Computed values

[r2SCAN+rVV10] hydroxylated monoclinic ZrO2(-111), with 4.5 bridging OH per nm², carrying the product of O-H* + MoO2(acac)2 → O-MoO2(acac)* + Hacac, reaction MoO2(acac)* + H2 → MoHO2* + Hacac, 1.33 nm² cell: H–O separation at the saddle point for the bond that forms = 1.29 Å, Mo–H separation at the saddle point for the bond that forms = 1.90 Å, H-H distance at the transition state, for a bond that the reaction breaks = 0.95 Å, Mo-O interatomic distance at the TS geometry (shorter of two bonds broken in the reaction) = 2.11 Å, longer of the two scissile Mo–O bond lengths in the TS geometry = 2.85 Å, lower bound for the imaginary normal-mode frequency of the first-order saddle point = 815 cm⁻¹
[r2SCAN+rVV10] amorphous Al2O3 with 7.2 OH per nm², reaction C7H5O2* + H* → PhCOOH at a full inhibitor layer of benzoic acid (bound by PhCOOH + OH* → C7H5O2* + H2O; 4.5 per nm²), 1.11 nm² cell (remark: one patch of a glass that a learned potential made; the saddle may be that of another motion; the slab has a lower form): H–O separation at the saddle point for the bond that forms = 0.97 Å, dTS(O–H) of the bond cleaved in the reaction = 2.82 Å, dTS(O–Al) of the bond cleaved in the reaction = 2.05 Å, lower bound for the imaginary normal-mode frequency of the first-order saddle point = 588 cm⁻¹, ZPE correction to the barrier = -0.04 eV
[r2SCAN+rVV10] Cu2O(100) with 5.6 bridging OH per nm² (a model of copper's native oxide), carrying the product of O-H* + MoO2Br2 → O-MoO2Br* + HBr, reaction MoO2Br* + H2 → MoHOBr(OH)*, surface cell area 1.43 nm²: H–O separation at the saddle point for the bond that forms = 1.24 Å, Mo–H separation at the saddle point for the bond that forms = 1.90 Å, H-H distance at the transition state, for a bond that the reaction breaks = 1.07 Å, lower bound for the imaginary normal-mode frequency of the first-order saddle point = 1528 cm⁻¹
[r2SCAN+rVV10] Ru (0001), bare, reaction C3H7O* + H2 → iPrOH + H* at a full inhibitor layer of isopropanol (bound by iPrOH → C3H7O* + ½ H2; 3.8 per nm²), surface cell area 1.57 nm²: H–O separation at the saddle point for the bond that forms = 1.35 Å, H-H distance at the transition state, for a bond that the reaction breaks = 0.96 Å, O-Ru interatomic distance at the TS geometry (min. of 3 bonds broken in the reaction) = 2.23 Å, longest oxygen–ruthenium distance in the transition state among the 3 such bonds broken in the reaction = 3.13 Å, lower bound for the imaginary normal-mode frequency of the first-order saddle point = 853 cm⁻¹, zero-point energy difference between the transition state and the separated reactants = 0.08 eV
[r2SCAN+rVV10] SiOCH, modeled as methylated amorphous SiO2 with 2.8 Si-CH3 and 1.4 OH per nm², reaction OH* + PhPO3H2 → C6H6O3P* + H2O (PhPO3H2 = phenylphosphonic acid), surface cell area 1.45 nm² (remark: one patch of a glass that a learned potential made; the slab may have a lower form): H–O separation at the saddle point for the bond that forms = 1.00 Å, Si–O separation at the saddle point for the bond that forms = 1.68 Å, dTS(O–H) of the bond cleaved in the reaction = 1.63 Å, dTS(Si–O) of the bond cleaved in the reaction = 2.16 Å, lower bound for the imaginary normal-mode frequency of the first-order saddle point = 91 cm⁻¹, zero-point energy difference between the transition state and the separated reactants = 0.06 eV
[r2SCAN+rVV10] amorphous HfO2 with 6.7 F per nm², reaction C4H9S* → C4H8 + S* + H* at a full inhibitor layer of butanethiol (bound by BuSH + F* → C4H9S* + HF; 4.2 per nm²), 1.19 nm² cell (remark: one patch of a glass that a learned potential made; the slab has a lower form): H–O separation at the saddle point for the bond that forms = 1.19 Å, dTS(S–C) of the bond cleaved in the reaction = 2.44 Å, dTS(C–H) of the bond cleaved in the reaction = 1.46 Å, lower bound for the imaginary normal-mode frequency of the first-order saddle point = 1167 cm⁻¹, ZPE correction to the barrier = -0.19 eV
[r2SCAN+rVV10] amorphous InGaZnO4 with 6.9 OH per nm², reaction O-H* + Hf(MeCp)2Me(OMe) → O-Hf(MeCp)2Me* + MeOH (Hf(MeCp)2Me(OMe) = methoxo(methyl)bis(methylcyclopentadienyl)hafnium), 1.16 nm² cell (remark: one patch of a glass that a learned potential made; the slab has a lower form): H–O separation at the saddle point for the bond that forms = 1.22 Å, Hf–O separation at the saddle point for the bond that forms = 2.16 Å, dTS(O–H) of the bond cleaved in the reaction = 1.16 Å, dTS(Hf–O) of the bond cleaved in the reaction = 2.41 Å, lower bound for the imaginary normal-mode frequency of the first-order saddle point = 333 cm⁻¹, zero-point energy difference between the transition state and the separated reactants = -0.02 eV
[r2SCAN+rVV10] β-Si3N4(0001) with 6.0 OH and 6.0 NH per nm², carrying the product of O-H* + Ru(PhEt)(Et-chd) → O-Ru(PhEt)(Et-chd·H)*, reaction Ru(PhEt)(Et-chd·H)* + H2 → RuH(PhEt)(Et-chd·H)* + H* (with that H on an atom that held the fragment), surface cell area 1.50 nm² (remark: the slab has a lower form): H–O separation at the saddle point for the bond that forms = 1.90 Å, Ru–H separation at the saddle point for the bond that forms = 2.33 Å, H-H distance at the transition state, for a bond that the reaction breaks = 0.77 Å, lower bound for the imaginary normal-mode frequency of the first-order saddle point = 327 cm⁻¹
[r2SCAN+rVV10] rutile SnO2(110) with 4.7 nm⁻² terminal OH and 4.7 nm⁻² bridging OH, reaction O-H* + MoOCl4 → O-MoCl4(OH)*, surface cell area 1.29 nm² (remark: other bonds change too; sensitive to the slab's thickness; the saddle may be that of another motion): H–O separation at the saddle point for the bond that forms = 0.97 Å, Mo–O separation at the saddle point for the bond that forms = 1.77 Å, dTS(O–H) of the bond cleaved in the reaction = 2.82 Å, lower bound for the imaginary normal-mode frequency of the first-order saddle point = 229 cm⁻¹
[r2SCAN+rVV10] wz-CoO(0001) with 5.7 bridging OH nm⁻², as a model of the native oxide on cobalt, reaction C4H12NOSi* + H* → C4H13NOSi at a full inhibitor layer of bis(dimethylamino)dimethylsilane (bound by SiMe2(NMe2)2 + H* → SiC4H12N* + C2H7N; 2.8 per nm²), surface cell area 1.40 nm² (remark: the saddle may be that of another motion): H–O separation at the saddle point for the bond that forms = 0.97 Å, dTS(O–H) of the bond cleaved in the reaction = 3.70 Å, O-Co interatomic distance at the TS geometry (shorter of two bonds broken in the reaction) = 2.15 Å, longer of the two scissile O–Co bond lengths in the TS geometry = 3.02 Å, lower bound for the imaginary normal-mode frequency of the first-order saddle point = 275 cm⁻¹, ZPE correction to the barrier = -0.03 eV
[r2SCAN+rVV10] TiN(111) covered by a full O layer sitting where the next N layer would be, one-third H-terminated, with the O-MoOF3* formed by O-H* + MoOF4 → O-MoOF3* + HF, reaction MoOF3* + H2 → MoHF3(OH)*, surface cell area 0.93 nm²: H–O separation at the saddle point for the bond that forms = 1.16 Å, Mo–H separation at the saddle point for the bond that forms = 1.82 Å, H-H distance at the transition state, for a bond that the reaction breaks = 1.16 Å, lower bound for the imaginary normal-mode frequency of the first-order saddle point = 1288 cm⁻¹
[r2SCAN+rVV10] a-Ta2O5 (4.7 OH nm⁻²) bearing O-Ru(cymene)(chd·H)* from O-H* + Ru(cymene)(chd) → O-Ru(cymene)(chd·H)*, reaction Ru(cymene)(chd·H)* + H2 → RuH(cymene)(chd·H)* + H* (with that H on an atom that held the fragment), surface cell area 1.27 nm² (remark: one patch of a glass that a learned potential made; the slab has a lower form): H–O separation at the saddle point for the bond that forms = 2.03 Å, Ru–H separation at the saddle point for the bond that forms = 2.37 Å, H-H distance at the transition state, for a bond that the reaction breaks = 0.76 Å, lower bound for the imaginary normal-mode frequency of the first-order saddle point = 238 cm⁻¹
[r2SCAN+rVV10] H-passivated Si(100)-2×1 with each dimer atom bonded to one H, reaction Si-H* + MoO2(acac)2 → Si-(MoO2(acac)2·H)* (MoO2(acac)2 = bis(acetylacetonato)dioxomolybdenum), surface cell area 2.36 nm²: H–O separation at the saddle point for the bond that forms = 1.14 Å, O–Si separation at the saddle point for the bond that forms = 2.38 Å, dTS(Si–H) of the bond cleaved in the reaction = 1.87 Å, lower bound for the imaginary normal-mode frequency of the first-order saddle point = 297 cm⁻¹
[r2SCAN+rVV10] AlN(0001) with its topmost Al atoms 75% NH2-capped and 25% NH3-capped, following MoO2Br2 chemisorption via N-H* + MoO2Br2 → N-MoO2Br* + HBr, reaction MoO2Br* + H2 → MoHOBr(OH)*, surface cell area 1.00 nm² (remark: the polar slab has an unscreened field; the precursor's own reaction is doubtful; the reference surface relaxed to a lower form): H–O separation at the saddle point for the bond that forms = 1.22 Å, Mo–H separation at the saddle point for the bond that forms = 1.97 Å, H-H distance at the transition state, for a bond that the reaction breaks = 1.07 Å, lower bound for the imaginary normal-mode frequency of the first-order saddle point = 1409 cm⁻¹
[r2SCAN+rVV10] amorphous WO3 with 4.1 OH per nm² (a model of tungsten's native oxide), carrying the product of Ru(PhEt)(Et-chd) → Ru(PhEt)* + Et-chd, reaction Ru(PhEt)* + H2 → RuH(PhEt)* + H* (with that H on an atom that held the fragment), surface cell area 1.46 nm² (remark: one patch of a glass that a learned potential made; the precursor's own reaction is doubtful): H–O separation at the saddle point for the bond that forms = 2.12 Å, Ru–H separation at the saddle point for the bond that forms = 2.51 Å, H-H distance at the transition state, for a bond that the reaction breaks = 0.75 Å, lower bound for the imaginary normal-mode frequency of the first-order saddle point = 170 cm⁻¹, zero-point energy difference between the transition state and the separated reactants = 0.07 eV
[r2SCAN+rVV10] bare Cu(111), reaction C4H7O2* + H2O → nPrCOOH + OH* at a full inhibitor layer of butanoic acid (bound by nPrCOOH → C4H7O2* + ½ H2; 6.1 per nm²), 1.48 nm² cell: H–O separation at the saddle point for the bond that forms = 1.17 Å, dTS(O–H) of the bond cleaved in the reaction = 1.21 Å, O-Cu interatomic distance at the TS geometry (min. of 3 bonds broken in the reaction) = 2.11 Å, longest oxygen–copper distance in the transition state among the 3 such bonds broken in the reaction = 3.32 Å, lower bound for the imaginary normal-mode frequency of the first-order saddle point = 396 cm⁻¹, zero-point energy difference between the transition state and the separated reactants = -0.01 eV
[r2SCAN+rVV10] amorphous MoO3 with 4.1 OH per nm² (a model of molybdenum's native oxide), reaction C6H11O* + H2 → C6H12O + H* at a full inhibitor layer of 3-hexyne (bound by hexyne + H* → C6H11*; 2.7 per nm²), 1.46 nm² cell (remark: one patch of a glass that a learned potential made): H–O separation at the saddle point for the bond that forms = 1.34 Å, H–Mo separation at the saddle point for the bond that forms = 1.87 Å, H-H distance at the transition state, for a bond that the reaction breaks = 0.92 Å, lower bound for the imaginary normal-mode frequency of the first-order saddle point = 885 cm⁻¹